Simulation summary

## delafossite CuAlO<sub>2</sub> (space group No. 166), at 6 GPa
PET-OMAD-S (machine-learned potential) results
shear modulus (Hill average): 77.72 GPa
Young's modulus (Hill average): 206.9 GPa
elastic constant C11: 328.4 GPa
elastic constant C12: 95.95 GPa
elastic constant C13: 108.7 GPa
elastic constant C33: 629.3 GPa